First-principles data

Q: What does r2SCAN meta-GGA give for an O atom (of a hydroxyl; neighbours Ga at 1.88 Å (which has 3 O), In at 2.21 Å (6 O); H at 0.964 Å; 0.96 Å from the defect) at an O vacancy holding two H (charge +2; as one H on metal and a hydroxyl; the missing O was bonded to 1 In, 1 Ga and 1 Zn; nearest metals Ga at 1.8 Å, In at 2.1 Å, Zn at 2.6 Å, Ga at 3.1 Å and Zn at 3.8 Å) in amorphous InGaZnO4 of low density (4.75 g/cm³) (remark: not checked against measurements; a learned potential made the glass; without the cell's charged background, about 0.2 eV higher per unit of positive charge; with the core hole its sign may differ)?
A: The initial-state O 1s binding-energy shift (relative to its element's mean in the defect-free film) is 1.42 eV and the initial-state O 1s binding-energy shift (relative to the same atom without the defect) is 1.58 eV.